Calculated properties

LAK on r²SCAN geometries gives an O atom (bonded to 1 In, 1 Ga and 2 Zn; 3.71 Å from the defect) at interstitial H (charge -1; as a hydroxyl; nearest metals Ga at 2.2 Å, Zn at 2.3 Å, In at 2.4 Å, In at 3.0 Å and In at 3.0 Å) in amorphous multicomponent oxide with In, Ga and Zn cations in a mole ratio of 2:1:1 (remark: such values missed their lab check; a learned potential made the glass; it may ionize in a larger cell; metals trap two of the electrons, and in HSE06 such forms are almost never as stable as charge +1) a ¹⁷O QCC (C_Q) of 2.97 MHz. LAK on r²SCAN geometries gives an O atom (bonded to 3 Ga; 3.33 Å from the defect) at interstitial H (charge -1; as H on metal; nearest metals Zn at 1.6 Å, Ga at 1.7 Å, Ga at 3.0 Å, Ga at 3.1 Å and Ga at 3.6 Å) in non-crystalline Ga-Zn oxide of metal composition Ga:Zn = 5:1 (remark: such values missed their lab check; a learned potential made the glass; usually not the lowest form at this charge) a ¹⁷O QCC (C_Q) of 5.91 MHz. r²SCAN predicts that an O atom (bonded to 2 In, 1 Ga and 1 Zn; 2.71 Å from the defect) at an O vacancy (charge 0; the missing O was bonded to 1 In, 1 Ga and 1 Zn; nearest metals In at 1.8 Å, Ga at 2.0 Å, Zn at 2.2 Å, In at 3.3 Å and In at 3.5 Å) in amorphous multicomponent oxide with In, Ga and Zn cations in a mole ratio of 2:3:1 (remark: such values missed their lab check; a learned potential made the glass; includes a lasting rearrangement of the glass) has a ¹⁷O QCC (C_Q) of -1.87 MHz and a quadrupolar asymmetry of 0.87. HSE06 on r²SCAN geometries gives an O atom (bonded to 1 In and 2 Ga; 3.63 Å from the defect) at interstitial H (charge -1; as a hydroxyl; nearest metals In at 2.5 Å, In at 2.5 Å, In at 2.5 Å, Ga at 2.9 Å and Ga at 3.1 Å) in non-crystalline In-Ga oxide of metal composition In:Ga = 1:2 (remark: such values missed their lab check; a learned potential made the glass; metals trap two of the electrons, and in HSE06 such forms are almost never as stable as charge +1; includes a lasting rearrangement of the glass) a ¹⁷O QCC (C_Q) of -3.65 MHz. r²SCAN predicts that an O atom (bonded to 3 Ga; to 4 Ga without the defect; 2.73 Å from the defect) at an O vacancy (charge 0; the missing O was bonded to 3 Ga; nearest metals Ga at 1.6 Å, Ga at 1.7 Å, Ga at 1.8 Å, Ga at 3.2 Å and Ga at 3.4 Å) in amorphous Ga₂O₃ (remark: such values missed their lab check; a learned potential made the glass) has a ¹⁷O QCC (C_Q) of 4.22 MHz and a quadrupolar asymmetry of 0.86. r²SCAN predicts that an O atom (bonded to 4 In; 3.89 Å from the defect) at an O vacancy holding one H (charge -1; as H on metal; the missing O was bonded to 2 In and 1 Ga; nearest metals In at 1.9 Å, In at 2.0 Å, Ga at 2.8 Å, In at 3.4 Å and In at 3.4 Å) in non-crystalline In-Ga oxide of metal composition In:Ga = 2:1 (remark: such values missed their lab check; a learned potential made the glass; it may ionize in a larger cell; metals trap two of the electrons, and in HSE06 such forms are almost never as stable as charge +1; includes a lasting rearrangement of the glass) has a ¹⁷O QCC (C_Q) of -1.93 MHz and a quadrupolar asymmetry of 0.33. r²SCAN gives an O atom (neighbours Ga at 1.93 Å (which has 4 O), Zn at 1.99 Å (3 O), Zn at 2.01 Å (4 O), Zn at 2.03 Å (4 O); 2.59 Å from the defect) at an O vacancy holding one H (charge -1; as H on metal; the missing O was bonded to 2 In and 2 Zn; nearest metals Zn at 1.9 Å, In at 2.1 Å, Zn at 2.7 Å, In at 3.0 Å and Ga at 3.2 Å) in amorphous multicomponent oxide with In, Ga and Zn cations in a mole ratio of 1:1:2 (remark: such values missed their lab check; a learned potential made the glass; metals trap two of the electrons, and in HSE06 such forms are almost never as stable as charge +1) a ¹⁷O QCC (C_Q) of 2.21 MHz and a quadrupolar asymmetry of 0.49. LAK on r²SCAN geometries gives an O atom (bonded to 2 In and 1 Ga; 3.61 Å from the defect) at interstitial H (charge -1; as a hydroxyl; nearest metals Ga at 2.3 Å, In at 2.7 Å, In at 2.8 Å, In at 2.9 Å and In at 3.1 Å) in non-crystalline In-Ga oxide of metal composition In:Ga = 3:1 (remark: such values missed their lab check; a learned potential made the glass; metals trap two of the electrons, and in HSE06 such forms are almost never as stable as charge +1; includes a lasting rearrangement of the glass) a ¹⁷O QCC (C_Q) of 4.39 MHz. HSE06 on r²SCAN geometries gives an O atom (bonded to 1 In and 3 Zn; 3.74 Å from the defect) at an O vacancy (charge +2; the missing O was bonded to 1 In, 1 Ga and 1 Zn; nearest metals Ga at 1.9 Å, Zn at 2.0 Å, In at 2.6 Å, Ga at 3.3 Å and Ga at 3.3 Å) in amorphous multicomponent oxide with In, Ga and Zn cations in a mole ratio of 2:1:2 (remark: such values missed their lab check; a learned potential made the glass; includes a lasting rearrangement of the glass) a ¹⁷O QCC (C_Q) of 2.12 MHz. HSE06 on r²SCAN geometries predicts that an O atom (neighbours Ga at 1.79 Å (which has 4 O), Ga at 1.88 Å (5 O), Ga at 2.21 Å (5 O); 3.57 Å from the defect) at an O vacancy (charge +2; the missing O was bonded to 1 In, 2 Ga and 1 Zn; nearest metals In at 2.4 Å, Ga at 2.5 Å, Zn at 2.7 Å, Ga at 2.8 Å and Zn at 3.2 Å) in amorphous multicomponent oxide with In, Ga and Zn cations in a mole ratio of 1:4:1 (remark: such values missed their lab check; a learned potential made the glass; includes a lasting rearrangement of the glass) has a ¹⁷O QCC (C_Q) of -3.62 MHz and a quadrupolar asymmetry of 0.74. LAK on r²SCAN geometries gives an O atom (bonded to 2 In and 2 Zn at 1.90 to 2.26 Å) in amorphous In-Zn oxide (In:Zn = 1:2) (defect-free, quenched sample 4) (remark: such values missed their lab check; a learned potential made the glass) a ¹⁷O QCC (C_Q) of 2.68 MHz. LAK on r²SCAN geometries predicts that an O atom (bonded to 2 In, 1 Ga and 1 Zn; 3.26 Å from the defect) at an O vacancy with one H 6.8 Å away (charge +1; as H on metal; the missing O was bonded to 2 In, 1 Ga and 1 Zn; the metals nearest to the vacant site are Zn at 1.9 Å, In at 1.9 Å, Ga at 2.3 Å, In at 2.5 Å and In at 3.4 Å) in amorphous In-Ga-Zn oxide (In:Ga:Zn = 3:2:1) (remark: such values missed their lab check; a learned potential made the glass; includes a lasting rearrangement of the glass) has a ¹⁷O QCC (C_Q) of 4.34 MHz. LAK on r²SCAN geometries predicts that an O atom (bonded to 2 In and 1 Zn; to 3 In and 1 Zn without the defect; 1.89 Å from the defect) at an O vacancy (charge +2; the missing O was bonded to 2 In and 1 Zn; nearest metals In at 2.1 Å, Zn at 2.4 Å, In at 3.0 Å, Zn at 3.0 Å and In at 3.2 Å) in amorphous In-Zn oxide (In:Zn = 2:1) (remark: such values missed their lab check; a learned potential made the glass; includes a lasting rearrangement of the glass) has a ¹⁷O QCC (C_Q) of 3.02 MHz. LAK on r²SCAN geometries predicts that an O atom (neighbours Ga at 1.84 Å (which has 4 O), Ga at 1.88 Å (4 O), Ga at 1.92 Å (5 O); 1.85 Å from the defect) at an O vacancy (charge +2; the missing O was bonded to 2 Ga and 1 Zn; nearest metals Ga at 1.9 Å, Ga at 2.2 Å, Zn at 2.5 Å, Ga at 3.4 Å and Ga at 3.5 Å) in non-crystalline Ga-Zn oxide of metal composition Ga:Zn = 2:1 (remark: such values missed their lab check; a learned potential made the glass) has a ¹⁷O QCC (C_Q) of 4.89 MHz and a quadrupolar asymmetry of 0.52. LAK on r²SCAN geometries gives an O atom (neighbours Ga at 1.84 Å (which has 4 O), Ga at 1.84 Å (4 O), Ga at 1.96 Å (5 O); 2.37 Å from the defect) at an O vacancy (charge +2; the missing O was bonded to 3 Ga; nearest metals Ga at 2.1 Å, Ga at 2.3 Å, Ga at 2.7 Å, Ga at 2.7 Å and Ga at 3.8 Å) in non-crystalline In-Ga oxide of metal composition In:Ga = 1:5 (remark: such values missed their lab check; a learned potential made the glass) a ¹⁷O QCC (C_Q) of 4.35 MHz and a quadrupolar asymmetry of 0.43. r²SCAN predicts that an O atom (bonded to 2 In and 1 Zn; 3.88 Å from the defect) at interstitial H (charge -1; as a hydroxyl; nearest metals In at 2.5 Å, In at 2.5 Å, Zn at 2.5 Å, In at 2.6 Å and In at 2.7 Å) in amorphous In-Ga-Zn oxide (In:Ga:Zn = 5:1:3) (remark: such values missed their lab check; a learned potential made the glass; it may ionize in a larger cell; metals trap two of the electrons, and in HSE06 such forms are almost never as stable as charge +1; includes a lasting rearrangement of the glass) has a ¹⁷O QCC (C_Q) of 4.63 MHz and a quadrupolar asymmetry of 0.46. HSE06 on r²SCAN geometries gives an O atom (bonded to 1 In and 2 Zn; 3.64 Å from the defect) at interstitial H (charge -1; as a hydroxyl; nearest metals Zn at 2.5 Å, Zn at 2.6 Å, Ga at 2.6 Å, Zn at 2.7 Å and Zn at 3.0 Å) in amorphous In-Ga-Zn oxide (In:Ga:Zn = 5:1:6) (remark: such values missed their lab check; a learned potential made the glass; it may ionize in a larger cell; metals trap two of the electrons, and in HSE06 such forms are almost never as stable as charge +1; includes a lasting rearrangement of the glass) a ¹⁷O QCC (C_Q) of 4.13 MHz. r²SCAN predicts that an O atom (bonded to 3 In; 3.68 Å from the defect) at interstitial H (charge +1; as a hydroxyl; nearest metals Zn at 2.4 Å, Zn at 2.5 Å, In at 2.6 Å, Ga at 2.6 Å and Ga at 2.8 Å) in amorphous In-Ga-Zn oxide (In:Ga:Zn = 4:1:1) (remark: such values missed their lab check; a learned potential made the glass) has a ¹⁷O QCC (C_Q) of 5.94 MHz and a quadrupolar asymmetry of 0.16. LAK on r²SCAN geometries predicts that an O atom (bonded to 4 Zn; 3.55 Å from the defect) at an O vacancy (charge +2; the missing O was bonded to 1 In and 3 Zn; nearest metals Zn at 2.3 Å, Zn at 2.3 Å, Zn at 2.5 Å, In at 2.5 Å and Zn at 3.1 Å) in non-crystalline In-Zn oxide of metal composition In:Zn = 1:3 (remark: such values missed their lab check; a learned potential made the glass; includes a lasting rearrangement of the glass; the sign means little, as η is near 1) has a ¹⁷O QCC (C_Q) of 2.07 MHz. HSE06 on r²SCAN geometries gives an O atom (bonded to 2 Ga and 2 Zn; to 2 Ga and 1 Zn without the defect; 3.63 Å from the defect) at an O vacancy (charge 0; the missing O was bonded to 1 Ga and 3 Zn; nearest metals Ga at 1.6 Å, Zn at 1.7 Å, Zn at 2.6 Å, Zn at 2.8 Å and Ga at 3.2 Å) in non-crystalline Ga-Zn oxide of metal composition Ga:Zn = 1:5 (remark: such values missed their lab check; a learned potential made the glass) a ¹⁷O QCC (C_Q) of -3.94 MHz. r²SCAN gives an O atom (bonded to 4 Zn; 2.92 Å from the defect) at an O vacancy holding two H (charge +2; as one H on metal and a hydroxyl; the missing O was bonded to 2 Ga and 1 Zn; nearest metals Ga at 1.8 Å, Ga at 1.9 Å, Zn at 2.6 Å, Zn at 3.2 Å and Ga at 3.4 Å) in amorphous In-Ga-Zn oxide (In:Ga:Zn = 1:3:6) (remark: such values missed their lab check; a learned potential made the glass; the sign means little, as η is near 1) a ¹⁷O QCC (C_Q) of 2.28 MHz and a quadrupolar asymmetry of 0.90. r²SCAN predicts that an O atom (bonded to 2 Ga and 2 Zn; 2.47 Å from the defect) at an O vacancy holding one H (charge +1; as H on metal; the missing O was bonded to 1 Ga and 3 Zn; nearest metals Ga at 1.8 Å, Zn at 2.3 Å, Zn at 2.4 Å, Zn at 2.5 Å and Zn at 3.6 Å) in amorphous Ga-Zn oxide (Ga:Zn = 1:2) (remark: such values missed their lab check; a learned potential made the glass) has a ¹⁷O QCC (C_Q) of -2.20 MHz and a quadrupolar asymmetry of 0.59. HSE06 on r²SCAN geometries gives an O atom (bonded to 1 In and 3 Zn; 3.68 Å from the defect) at an O vacancy holding one H (charge +1; as H on metal; the missing O was bonded to 1 In and 2 Zn; nearest metals Zn at 1.8 Å, In at 2.1 Å, Zn at 2.4 Å, Zn at 3.4 Å and Zn at 3.5 Å) in non-crystalline In-Zn oxide of metal composition In:Zn = 1:1 (remark: such values missed their lab check; a learned potential made the glass; the structure isn't a minimum in HSE06) a ¹⁷O QCC (C_Q) of 3.31 MHz. r²SCAN predicts that an O atom (bonded to 1 In and 2 Ga; to 2 In and 2 Ga without the defect; 3.60 Å from the defect) at interstitial H (charge +1; as a hydroxyl; nearest metals Ga at 2.4 Å, Ga at 2.5 Å, Zn at 2.9 Å, In at 3.1 Å and Ga at 3.2 Å) in amorphous In-Ga-Zn oxide (In:Ga:Zn = 1:2:1) (remark: such values missed their lab check; a learned potential made the glass) has a ¹⁷O QCC (C_Q) of 3.64 MHz and a quadrupolar asymmetry of 0.88. HSE06 on r²SCAN geometries gives an O atom (bonded to 4 In; 3.96 Å from the defect) at an O vacancy (charge 0; the missing O was bonded to 4 In; nearest metals In at 1.7 Å, In at 2.0 Å, In at 2.3 Å, In at 2.7 Å and In at 3.4 Å) in amorphous In₂O₃ (remark: such values missed their lab check; a learned potential made the glass) a ¹⁷O QCC (C_Q) of -2.74 MHz. r²SCAN with semicore states predicts that an O atom (bonded to 4 In at 2.10 to 2.32 Å) in amorphous multicomponent oxide with In, Ga and Zn cations in a mole ratio of 10:1:1 (quenched sample no. 6, free of defects) (remark: such values missed their lab check; a learned potential made the glass) has a ¹⁷O QCC (C_Q) of -2.27 MHz. HSE06 on r²SCAN geometries predicts that an O atom (bonded to 3 In and 1 Zn; 3.71 Å from the defect) at an O vacancy holding two H (charge 0; as two H on metals; the missing O was bonded to 3 In and 1 Zn; nearest metals In at 2.1 Å, In at 2.1 Å, Zn at 2.3 Å, In at 2.5 Å and Zn at 2.9 Å) in amorphous multicomponent oxide with In, Ga and Zn cations in a mole ratio of 3:1:1 (remark: such values missed their lab check; a learned potential made the glass) has a ¹⁷O QCC (C_Q) of -2.86 MHz. r²SCAN predicts that an O atom (bonded to 1 In, 1 Ga and 1 Zn; 3.39 Å from the defect) at an O vacancy with one H 3.4 Å away (charge -1; as H on metal; the missing O was bonded to 3 In and 1 Ga; the metals nearest to the vacant site are Ga at 1.5 Å, Zn at 1.9 Å, Ga at 2.2 Å, Zn at 3.2 Å and Ga at 3.3 Å) in amorphous InGaZnO₄ (remark: such values missed their lab check; a learned potential made the glass; metals trap two of the electrons, and in HSE06 such forms are almost never as stable as charge +1) has a ¹⁷O QCC (C_Q) of 4.19 MHz and a quadrupolar asymmetry of 0.66. r²SCAN predicts that an O atom (neighbours Zn at 1.98 Å (which has 4 O), Zn at 2.00 Å (5 O), Zn at 2.08 Å (4 O), In at 2.18 Å (5 O); 2.71 Å from the defect) at an O vacancy (charge +2; the missing O was bonded to 2 In and 1 Zn; nearest metals Zn at 2.3 Å, In at 2.3 Å, In at 2.8 Å, In at 3.1 Å and In at 3.2 Å) in amorphous multicomponent oxide with In, Ga and Zn cations in a mole ratio of 2:1:3 (remark: such values missed their lab check; a learned potential made the glass) has a ¹⁷O QCC (C_Q) of 1.92 MHz and a quadrupolar asymmetry of 0.47. LAK on r²SCAN geometries predicts that an O atom (bonded to 1 Ga and 3 Zn; 3.48 Å from the defect) at an O vacancy holding one H (charge +1; as H on metal; the missing O was bonded to 2 Ga and 1 Zn; nearest metals Ga at 1.8 Å, Zn at 2.0 Å, Ga at 2.8 Å, Zn at 3.3 Å and Ga at 3.5 Å) in amorphous multicomponent oxide with In, Ga and Zn cations in a mole ratio of 1:3:2 (remark: such values missed their lab check; a learned potential made the glass; includes a lasting rearrangement of the glass) has a ¹⁷O QCC (C_Q) of 4.12 MHz. HSE06 on r²SCAN geometries predicts that an O atom (bonded to 1 In and 3 Ga; to 1 In and 2 Ga without the defect; 2.99 Å from the defect) at an O vacancy holding two H (charge 0; as two H on metals; the missing O was bonded to 2 In and 1 Ga; nearest metals Ga at 1.7 Å, In at 2.2 Å, In at 2.2 Å, In at 3.6 Å and Ga at 3.7 Å) in non-crystalline In-Ga oxide of metal composition In:Ga = 1:1 (remark: such values missed their lab check; a learned potential made the glass) has a ¹⁷O QCC (C_Q) of -2.82 MHz. r²SCAN predicts that an O atom (bonded to 1 Ga and 2 Zn; 3.14 Å from the defect) at interstitial H (charge +1; as a hydroxyl; nearest metals Zn at 2.4 Å, Zn at 2.4 Å, Zn at 2.6 Å, Ga at 2.7 Å and Zn at 2.7 Å) in amorphous Ga-Zn oxide (Ga:Zn = 1:1) (remark: such values missed their lab check; a learned potential made the glass; includes a lasting rearrangement of the glass) has a ¹⁷O QCC (C_Q) of 4.14 MHz and a quadrupolar asymmetry of 0.26.